First-principles data

## dissociation of H from adsorbed SiH2OC(CH3)(CHC(CH3)(O)), leaving SiHOC(CH3)(CHC(CH3)(O))* with H* also adsorbed, at Cu(111)
rev-vdW-DF2 results
dTS(Si-H), breaking bond: 2.10 Å
magnitude of the imaginary vibrational wavenumber at the saddle point, slab kept rigid: 581 cm^-1
total net Bader charge of the adsorbed species in the TS geometry: -0.18 e
zero-point energy correction to the forward activation energy: -0.08 eV

## amorphous InGaZnO4 of low density (5.53 g/cm³), 24 Zn atoms, defect-free, quenched sample 8
LAK on r²SCAN geometries results
remark: such values missed their lab check; a learned potential made the glass
all-site mean magnitude of C_Q (eQV_zz/h) for ⁶⁷Zn: 23.6 MHz
mean absolute ⁶⁷Zn quadrupolar coupling constant C_Q over the 20 sites coordinated by 4 O atoms: 23.7 MHz
mean absolute ⁶⁷Zn quadrupolar coupling constant C_Q over the 3 sites coordinated by 5 O atoms: 15.2 MHz

## Si in place of one Al atom 5.8 Å below the Al-terminated RuAl(100) surface
r²SCAN+rVV10 on rescaled rev-vdW-DF2 geometries results
remark: the same calculation in rev-vdW-DF2 missed its lab check on pure metals
formation energy of substitutional Si on the Al site (referenced to the elemental solids): -0.42 eV

## a-SiO2 (4.1 OH/nm²), bis(2,4-dimethylpentadienyl)ruthenium adsorbed on a full inhibitor layer of bis(dimethylamino)dimethylsilane (bound by SiMe2(NMe2)2 + H* → SiC4H12N* + C2H7N; 2.1 per nm²), cell footprint 1.45 nm², gas pressure set to 10 Pa
transition-state theory on r²SCAN+rVV10 results
remark: not checked against measurements; one patch of a glass that a learned potential made; the slab has a lower form; with estimated vibrations
log10 θeq of the intact molecule at 250 °C, neglecting reactions: -7.5

## Si(111) with a single hydrogen atom chemisorbed on each first-layer silicon atom, etch step (*Si)SiCl3 + H2O(g) → *SiH + SiCl3(OH)(g) (H2O breaking the last Si-Si back bond), supercell cross-section 1.15 nm²
r²SCAN+rVV10 results
change in the slab's outward dipole per simulation cell on going from the unreacted surface to the saddle point: 0.34 e Å
Hirshfeld (stockholder) charge of the reacting oxygen atom in the activated complex: -0.13 e
Hirshfeld (stockholder) charge of the reacting hydrogen atom in the activated complex: 0.09 e
outward surface dipole change per cell from before to after the step, with any gas-phase product removed: 0.19 e Å

## gas-phase DEA reaction PtF5 + e⁻ → PtF4⁻ + F
ωB97M-V//ωB97X-D3(BJ) results
remark: not checked against measurements
thermochemical reaction threshold ΔE(0 K): -4.07 eV

## amorphous In-Ga-Zn oxide (In:Ga:Zn = 4:1:1), O atom (bonded to 3 In and 1 Zn; 2.89 Å from the defect) at interstitial H (charge -1; as H on metal; nearest metals In at 1.8 Å, In at 2.5 Å, In at 2.9 Å, Zn at 3.3 Å and Zn at 3.5 Å)
LAK on r²SCAN geometries results
remark: such values missed their lab check; a learned potential made the glass; usually not the lowest form at this charge; includes a lasting rearrangement of the glass
nuclear quadrupole coupling constant C_Q of ¹⁷O: -2.46 MHz

## gas-phase reaction CH3CH(CH3)NCHCH3 → CH3CHCH2 + CH3CHNH
transition-state theory on ωB97M-V//PBE0-D3(BJ) with Lindemann falloff results
remark: this method missed its lab check on main-group rates
log10(k/s⁻¹) at 300 °C and 100 Pa N2: -13.2